crystal	space group	system	method	remark	result
monoclinic hafnia	-	interstitial Co atom (Co_{i}), net spin 2 μB at charge +1 and 1 μB at charge 0, in a metastable form at charge 0	DD-r2SCAN	a lower electronic state was found; such values missed their lab check	vertical photoionization energy (electron release from charge 0) 2.27 eV
wurtzite aluminum nitride	P63mc	N vacancy (VN), net spin 0 μB at charge -1 and 1 μB at charge -2	DFT-HSE06	the spin is unsure; a lower electronic state was found; such energies were too low in their lab check	vertical photoionization energy (electron release from charge -2) 1.21 eV; vertical emission energy if radiative (hole capture at charge -2) 4.38 eV
β-silicon nitride	P63/m	Os replacing Si (OsSi), net spin 2 μB at charge -4 and 1 μB at charge -5, in a metastable form at charge -5	DFT-HSE06	one charge is never the lowest (negative U); the spin is unsure; an unsure charge correction; such energies were too low in their lab check	vertical photoionization energy (electron release from charge -5) 1.41 eV; vertical emission energy if radiative (hole capture at charge -5) 4.36 eV
monoclinic zirconium dioxide	-	Hg replacing Zr (HgZr), net spin 0 μB at charge 0 and 1 μB at charge -1, in a metastable form at charge -1	DFT-HSE06	one charge is never the lowest (negative U); such energies were too low in their lab check	vertical photoionization energy (electron release from charge -1) 2.71 eV
4H-silicon carbide	-	vacancy–vacancy complex (VSi–VSi), on the quasi-cubic site of Si and the quasi-cubic site of Si, net spin 3 μB at charge -1 and 4 μB at charge -2	HISS	the same atoms are lower as another defect; the spin is unsure; the pair isn't bound at some charges; such values missed their lab check	vertical photoionization energy (electron release from charge -2) 1.77 eV; vertical emission energy if radiative (hole capture at charge -2) 1.91 eV
InGaZnO4 (IGZO)	P2/m	interstitial N atom (N_{i}), with its cations ordered, net spin 2 μB at charge +1 and 1 μB at charge 0, in a metastable form at charge +1	DFT-HSE06	one charge is never the lowest (negative U); such energies were too low in their lab check	vertical photoionization energy (electron release from charge 0) 2.44 eV; vertical emission energy if radiative (hole capture at charge 0) 0.58 eV
sinoite (disilicon dinitride oxide)	-	Si vacancy (VSi), net spin 0 μB at charge -2 and 1 μB at charge -3, in a metastable form at charge -2	DD-r2SCAN	a lower electronic state was found; such values missed their lab check	vertical photoionization energy (electron release from charge -3) 6.16 eV; vertical emission energy if radiative (hole capture at charge -3) 1.88 eV
diamond cubic silicon	Fd-3m	interstitial B atom (B_{i}), net spin 0 μB at charge +1 and 1 μB at charge 0	HISS	one charge is never the lowest (negative U); such values missed their lab check	vertical photoionization energy (electron release from charge 0) 1.05 eV; vertical emission energy if radiative (hole capture at charge 0) 0.36 eV
wurtzite GaN	P63mc	Os on Ga's site, net spin 0 μB at charge +1 and 1 μB at charge 0	DFT-r2SCAN	one charge would lose its carrier to a band; such energies were too low in their lab check	vertical photoionization energy (electron release from charge 0) 0.64 eV; vertical emission energy if radiative (hole capture at charge 0) 1.72 eV
c-indium(III) oxide	-	Al replacing In (AlIn), on the In site with 6 O neighbours at a mean 2.19 Å, net spin 1 μB at charge +1 and 0 μB at charge 0, in a metastable form at charge 0	DD-r2SCAN	the host also self-traps holes; such values missed their lab check	vertical photoionization energy (hole release from charge +1) 2.60 eV
α-quartz silica	P3221	interstitial Ir atom (Ir_{i}), net spin 0 μB at charge -1 and 1 μB at charge -2, in a metastable form at charge -1	DFT-r2SCAN	such energies were too low in their lab check	vertical photoionization energy (electron release from charge -2) 2.64 eV; vertical emission energy if radiative (hole capture at charge -2) 3.96 eV
monoclinic gallium(III) oxide	-	C replacing O (CO), on the O site with 3 Ga neighbours at a mean 1.87 Å, net spin 0 μB at charge 0 and 1 μB at charge -1	DFT-r2SCAN	such energies were too low in their lab check	vertical photoionization energy (electron release from charge -1) 1.84 eV